DFT results

Within rSCAN, HCl (space group Pm-3m) (at 1.5 GPa) (remark: doubtful: it includes the strain energy of another functional's geometry) is found to have a ΔH relative to Pnma of 1851 meV/atom.
B4NP2As (space group P3m1) was studied in GFN1-xTB (tight binding), where its volume equals 10.8 Å³/atom.
Within SCAN+rVV10, cubic LiTiIrSi (space group F-43m) is found to have a computed min. direct gap of 1.883 eV.
Within r²SCAN, monoclinic Al2TaNbO8 (space group Cm) (biaxial ε∥ = -2%, (100) plane) is found to have a unit cell dimension a of 12.31 Å, a b-axis lattice constant of 3.697 Å, a unit-cell parameter c of 6.342 Å, a crystal density of 5.482 g/cc, a nearest-neighbor distance averaged over all atoms of 1.847 Å and a shortest Nb–X distance (X in the first shell) of 1.785 Å.
MgGa2SnN4 (space group Pmm2) was studied in optB88-vdW, where its hole eff. mass (directional harmonic avg.) equals 0.269 m_0.
Within GGA-PBEsol, tetragonal Ti3RuRh2 (space group P4/mmm) is found to have an electronic density of states near the Fermi level (within about 0.2 eV) of 1.014 states/eV per atom.
trigonal Ta3Co7NiAl (space group P3m1) was studied in PET-OMat-S (machine-learned potential), where its volume equals 12.5 Å³/atom.
Within r²SCAN+D3(BJ), trigonal V2WS4Te2 (space group P3m1) (same cell size and shape as Ta2WS4Te2) is found to have an electronic density of states near the Fermi level (within about 0.2 eV) of 0.349 states/eV per atom, a spin polarisation near the Fermi level of 36.67 % and a largest single-site spin moment (m_max) of 1.175 Bohr magnetons.
Within vdW-DF3-opt2, ZnTi4In5 (space group P4/mmm) is found to have an electronic density of states near the Fermi level (within about 0.2 eV) of 0.827 states/eV per atom.
Within HSEsol, hexagonal Co4PdCu (space group P-6) (same cell size and shape as Co4NiCu) is found to have a computed VBM–CBM gap of 0.00 eV.
Within LDA, trigonal Sn3Pt2S10 (space group P-3m1) is found to have a computed min. direct gap of 1.202 eV.
Within r²SCAN, CsMg3CdP3 (space group Pmm2) (on the lattice of CsMg3CdAs3) (remark: doubtful) is found to have a hole eff. mass (directional harmonic avg.) of 1.178 m_0.
orthorhombic V5InC2 (space group Immm) was studied in PET-OMat-S (machine-learned potential), where its minimum optical phonon frequency ω_min at the Γ point (imaginary modes negative) equals 112.8 cm^-1.
Na2UO4 (space group Pbam) (+3% shear strain between [100] and [010]) was studied in DD-RSH-CAM, where its computed VBM–CBM gap equals 6.02 eV.
Within r²SCAN, YRh2Al2 (space group I4/mmm) is found to have a bulk modulus B0 of 130 GPa.
Within v2-sregTM, Fe2Ir (space group C2/m) is found to have a magnetic moment of 1.72 μB/atom.